| Compound | Symmetry | Case | Functional | Remark | Result |
|---|---|---|---|---|---|
| α-cristobalite SiO2(101) surface with 4.9 single silanol groups per nm² | - | band of the Si-O stretch of OH bonded to Si (mixed with the bend of OH bonded to Si; motion of the slab's own bonds; the lower in wavenumber of 2 such; one mode per cell) at the reacting site before the step O-MoCl4* + H2O → O-MoCl3(OH)* + HCl (earlier: MoCl5 binds at O-H and loses Cl as HCl), 1.6 nm² surface cell | r2SCAN+rVV10 | such values missed their lab check in r2SCAN+rVV10 | harmonic wavenumber 907 cm^-1 |
| heavily C-doped GaAlAs2 (P-4m2) with 6.25% substitution on the Al sublattice (6.8×10²⁰ cm⁻³) | - | long-range-ordered alloy, regularly spaced neutral dopants, constrained to the pristine r2SCAN cell, no SO coupling | r²SCAN | not checked against measurements; one dopant per cell can't show mixed charge states | host-band free-carrier count per dopant 0.00 |
| solution-phase equilibrium [Fe(C2H3O2)(H2O)5]⁺ ⇄ [Fe(C2H3O2)(OH)(H2O)4] + H⁺ (solvent: water) | - | ligand, in any protonation state: acetate | ωB97M-V/SMD//B3LYP-D4 with no outer waters and a literature proton hydration energy | this method missed its lab check; the method's mean absolute error on like measurements is 4.1 log units | ionisation constant pKa at 25 °C 8.8; standard Gibbs free energy change for the reaction at 25 °C 50.0 kJ/mol |
| bcc tungsten | - | diffusion of the Mn_W-V_W complex, path: the lowest for long-range travel | RPBE | the same calculation in PBEsol missed its lab check | migration volume ΔVm = ∂Em/∂P -0.3 Å3; strain derivative of the migration barrier for biaxial strain in the (110) plane (tensile positive), minimum over orientations -50 meV/%; rate of change of the diffusion barrier with equibiaxial tensile strain in the (110) plane, highest value over orientations 59 meV/%; min. dE_m/dε over orientations (uniaxial stress ∥ [100], tensile ε > 0) -2 meV/%; maximum strain derivative of the migration barrier over orientations, uniaxial stress along [100] (tensile strain positive) 5 meV/% |
| ScAl intermetallic | Pm-3m | vacancy-mediated migration of nickel, replacing scandium, with a scandium-site vacancy as its partner | RPBE on r2SCAN geometries | the same calculation in r2SCAN missed its lab check; the whole cell distorts, so it may depend on the cell's size; may not be converged with the cell's size; an upper bound | diffusion activation energy at constant vacancy concentration 1.48 eV |
| 4H-SiC | P63mc | Be on Si's site next to N on C's site, 4H polytype, charge 0, spin 1/2, on the hexagonal site of C and the hexagonal site of Si, about Cs symmetry, nucleus: Be with 2 C at 1.81 to 1.82 Å and 1 N at 1.89 Å, part of the defect, 2.22 Å from the atom with the most spin | DD-PBE0 on HSE06 geometries | the sign means little, as η is near 1 | ⁹Be quadrupole coupling constant 1.28 MHz |
| amorphous In2O3 | - | O atom (bonded to 3 In; 3.06 Å from the defect) at an O vacancy (charge +2; the missing O was bonded to 4 In; nearest metals In at 2.5 Å, In at 2.5 Å, In at 2.5 Å, In at 2.7 Å and In at 3.5 Å) | HSE06 on r2SCAN geometries | such values missed their lab check; a learned potential made the glass | ¹⁷O NMR quadrupolar coupling parameter C_Q 5.96 MHz |
| the gas-phase oxygen transfer Rh(Me-amd)(CO)2 + N2O → RhO(Me-amd)(CO)2 + N2 | - | Me-amd: N,N'-dimethylacetamidinate | PBE0-D3(BJ)//ωB97X-D3(BJ) | the same calculation in ωB97M-V missed its lab check on transition metals' reaction enthalpies; a species has a lower, rearranged form | ΔrH(298 K) 85.7 kJ/mol |